Computed values

aqueous conversion of [Zn(C6H5N3)2(H2O)4]²⁺ (octahedral, singlet, ligand bound by 2 ring N, protonated at ring N ×2) to [Zn(C6H5N3)2(H2O)3]²⁺ (trigonal bipyramidal, singlet, ligand bound by 2 ring N, protonated at ring N ×2), balanced by liquid water; ligand, in any protonation state: benzotriazole / r²SCAN-D4/SMD//B3LYP-D4 with no outer waters (remark: not checked against measurements) / standard Gibbs energy difference (products − reactants) at 25 °C 10.6 kJ/mol
tetragonal ordered AlSb<sub>0.5</sub>As<sub>0.5</sub> (P-4m2, #115), W<sub>Al</sub> defect, chemically ordered alloy / DD-RSH-CAM / maximum stable charge state 1 e / lowest stable net charge 0.00 e
amorphous In-Ga-O with In:Ga = 3:1, O atom (bonded to 3 In; 3.33 Å from the defect) at interstitial H (charge +1; as a hydroxyl; nearest metals Ga at 2.5 Å, In at 2.6 Å, In at 2.9 Å, In at 3.0 Å and In at 3.1 Å) / HSE06 on r²SCAN geometries (remark: such values missed their lab check; a learned potential made the glass) / NQCC C_Q for ¹⁷O 3.68 MHz
distorted cubic TaN(100) without adsorbates, F atom (bonded to C; F-C 1.42 Å; one of 3 alike) of intact adsorbed hexafluorobutadiene, adsorbed at an areal density of 0.65/nm² / RPBE ΔSCF on r²SCAN+rVV10 geometries (remark: not checked against measurements; the thin slab distorts; the surface is metastable, as it has a lower form; the slab is probably too thin, so it may be 0.4 eV off; at best metastable, as a reacted form is lower) / E<sub>B</sub>(F 1s) plus adsorbate-free surface work function, minus E<sub>B</sub> of F bonded to C in gaseous C<sub>4</sub>F<sub>6</sub> (F–C 1.31 Å) -5.10 eV
amorphous phase of In-Ga-Zn-O with 5:1:6 cation stoichiometry, Zn atom (bonded to 4 O; 3.54 Å from the defect) at an O vacancy with one H 3.7 Å away (charge -1; as H on metal; the missing O was bonded to 2 In and 2 Zn; the metals nearest to the vacant site are Zn at 1.8 Å, In at 2.0 Å, Zn at 2.3 Å, In at 2.7 Å and In at 3.4 Å) / LAK on r²SCAN geometries (remark: such values missed their lab check; a learned potential made the glass; it may ionize in a larger cell; metals trap two of the electrons, and in HSE06 such forms are almost never as stable as charge +1) / ⁶⁷Zn quadrupolar coupling constant C_Q 13.6 MHz
borophosphosilicate glass with three B and two P to 14 Si (modelled as Si28B6P4O75), reaction P=O + H2 → P(H)-OH of one molecule with one P=O bond, at one 1.45 Å bond picked as typical, with the attacked P bonded to O at 1.45, O at 1.56, O at 1.56 and O at 1.58 Å, and the double bond's O to 1 P / PBE0-D3(BJ) on r²SCAN+rVV10 geometries (remark: the glass is a bond-switching model) / theoretical gamma-point energy gap of the simulation cell before exposure to the molecule 7.73 eV / theoretical Γ-point band gap of the supercell in the pre-reaction complex 7.82 eV / theoretical band gap E<sub>g</sub> at Γ for the transition structure 6.00 eV / theoretical E<sub>g</sub>(Γ) of the product cell 7.81 eV
Ge, nearest-neighbor C<sub>Ge</sub>–F<sub>i</sub> pair, at the measured lattice, charge -1, C2v symmetry, atom: the defect's F, with 4 Ge and 1 C as neighbours / DFT (r2SCAN) (remark: the cell may be too small) / Einstein wavenumber ν̃_E in the stiffest direction with the remaining atoms held fixed 242 cm⁻¹ / middle principal Einstein frequency of the atom with the rest of the lattice held fixed 238 cm⁻¹ / lowest principal Einstein frequency of the atom with the rest of the lattice held fixed 227 cm⁻¹
the aqueous equilibrium [Zn(H2O)6]²⁺ + C6H15NO3 ⇌ [Zn(C6H15NO3)(H2O)2]²⁺ + 4 H2O, ligand, in any protonation state: triethanolamine / ωB97M-V/SMD//B3LYP-D4 with no outer waters (remark: this method missed its lab check; the method's mean absolute error on like measurements is 9.3 log units) / log K for binding at 25 °C 9.7 / standard Gibbs free energy of reaction at 25 °C -55.3 kJ/mol
MgO, nearest-neighbor N<sub>O</sub>–Na<sub>Mg</sub> pair, charge +1, spin 1/2, about Cs symmetry, nucleus: O with 6 Mg at 2.09 to 2.17 Å, 2.7 Å from the atom with the most spin, mean of 2 alike / hybrid DFT (HSE06) (remark: this charge is never the stable one; the sign means little, as η is near 1) / C<sub>Q</sub>(¹⁷O) 0.78 MHz / η<sub>Q</sub> 0.97
GaP, Hf<sub>Ga</sub> defect, q = +1 / r²SCAN + T-matrix (remark: not checked against measurements; the defect's scattering is probably a little low; a charged defect's resonance can depend on the cell's size) / lowest resonant phonon-scattering frequency, sharp or broad, from the scattering phase shifts 2.1 THz
a free-standing (010) film of 10 cation layers cut from θ (C2/m) Al2O3, indexed on a 11.8 × 2.9 × 5.6 Å cell, with 3 HF taken up on each face per 64 Å² cell / r²SCAN+rVV10 (remark: not checked against measurements) / cation sublattice layer spacing L1–L2 (L1 at the surface, both faces averaged) 1.356 angstrom / cation sublattice layer spacing L2–L3 (L1 at the surface, both faces averaged) 1.500 angstrom / cation sublattice layer spacing L3–L4 (L1 at the surface, both faces averaged) 1.435 angstrom / cation sublattice layer spacing L4–L5 (L1 at the surface, both faces averaged) 1.462 angstrom / cation sublattice layer spacing L5–L6 (L1 at the surface, both faces averaged) 1.445 angstrom
one fluorine atom introduced into the amorphous W<sub>4</sub>N structure, in one simulation cell, at the highest saddle point of the most favorable long-range diffusion path, 2.03, 2.05 and 2.38 Å from neighboring W atoms, excluding zero-point energy / RPBE on rescaled r²SCAN geometries (remark: not checked against measurements; for H in metallic glasses such barriers are mostly above the measured ones; a learned potential made the glass) / activation energy Q<sub>p</sub> for permeation from gaseous F<sub>2</sub> on a per-atom basis 0.61 eV